DFT results

crystal; symmetry; case; method; remark; result
α-cristobalite SiO2(101) with a single-silanol surface concentration of 4.9 × 10¹⁴ cm⁻²; -; "reaction O-GeCl3* + H2O → O-GeCl2(OH)* + HCl (co-reactant's ligand exchange; following O-H* + GeCl4 → O-GeCl3* + HCl; the grafted Ge is bonded to one O of the surface), 1.63 nm² cell"; transition-state theory on HSE06-D3(BJ)//r²SCAN+rVV10 with a ωB97M-V cluster correction; r2SCAN+rVV10 missed its lab check on barriers; "base-10 log of the elementary-step rate constant, in s⁻¹, from the adsorbed initial state at 300 °C 3.1; base-10 log of the elementary-step rate constant, in s⁻¹, from the adsorbed initial state at 400 °C 4.2"
A-type La2O3; -; Zr_La-O_i, in its lowest form at each charge; hybrid DFT (HSE06); not checked against measurements; "algebraically smallest eigenvalue of Pij, the elastic dipole tensor, in the +1 charge state with EF at the valence-band edge (positive if the crystal expands) -3.2 eV; elastic dipole tensor, middle principal component, q = +1, EF at VBM, positive if the defect expands the lattice -0.9 eV; highest elastic dipole principal value for the defect with charge +1, Fermi level at the top of the valence band (expansion positive) 8.8 eV"
Zr on a Hf site at the (-111) twin boundary of monoclinic HfO2; -; substituting for Hf 2.0 Å from the boundary plane, charge 0, one solute atom per 1.32 nm²; DFT (r2SCAN); not checked against measurements; ΔE_seg from a substitutional site in bulk HfO2 (negative = attractive) -0.07 eV
MgO; Fm-3m; B_Mg-F_O, charge 0, Cs symmetry, atom: the defect's F, with 3 Mg as neighbours; DFT (r2SCAN); -; "on-site IFC along the stiffest principal axis (rest of the lattice fixed) 17.3 eV/Å²; intermediate principal value of the onsite force-constant tensor Φii (all other atoms clamped) 7.76 eV/Å²; minimum principal value of the onsite force-constant tensor Φii (all other atoms clamped) 7.10 eV/Å²"